formula  functional  remark  defect formation energy [eV]
threefold F beside Al in polar HfO2 at Δμ(O) = −2.8 eV  HSE  Fermi level 2 eV below the conduction edge  0.419